Computed values

compound; space group; case; method; result
rhombohedral SrMgC2O6; R-3; -; r²SCAN; "crystal density 3.36 g cm⁻³; decomposition energy (negative if stable) 10 meV per atom; cohesive energy 5.91 eV/atom"
hexagonal Al5Mn2; P6_3/mmc; -; r²SCAN; formation energy from the elements -0.23 eV/atom
monoclinic BeB4O8H2; P2_1; -; HSE06; calculated E_gap 9.41 eV
Zr3Se5; P-1; no spin; r²SCAN+rVV10; "crystal density 5.76 g cm⁻³; cohesive energy 5.53 eV/atom; electronic DOS g(E_F) 0.346 per eV per atom"
orthorhombic VMgSiO4; Imma; -; r²SCAN; formation energy from the elements -2.82 eV/atom
Sr6BiFe(BO3)6; R-3; -; r²SCAN+U; bulk elastic modulus 84 GPa
Cu3Si2Bi3; P1; -; r²SCAN+rVV10; average volume per atom 21.8 Å³/atom
Fe2ScMoO6; R3; -; r²SCAN+U; "G-modulus 80 GPa; elastic modulus (E) 213 GPa"
orthorhombic Pt5Fe3; Ibam; -; r²SCAN; net magnetization 1.48 μ_B/atom
Ti3Si4; Cmcm; -; r²SCAN; net magnetization 0.00 μ_B/atom
tetragonal InCsO2; I-42d; -; r²SCAN+rVV10; average volume per atom 20.5 Å³/atom
rhombohedral V10Si3O16; R-3m; -; r²SCAN+U; net magnetization 0.00 μ_B/atom
orthorhombic AlMgON; Pca2_1; -; the RPA on the volume (on r²SCAN's orbitals); RPA equilibrium volume 11.20 Å³/atom
Nd2EuVSe6; P-3m1; -; r²SCAN; "crystal density 6.07 g cm⁻³; decomposition energy (negative if stable) 217 meV per atom; electronic DOS g(E_F) 0.40 per eV per atom"
trigonal Al2K24Si2Sb6P6Te; P-3; -; diffusion Monte Carlo on cohesion (with LDA's fixed nodes); cohesive energy E_coh from diffusion quantum Monte Carlo 2.39 eV/atom
tetragonal MnCsSe2; I-42d; -; r²SCAN; average volume per atom 32.8 Å³/atom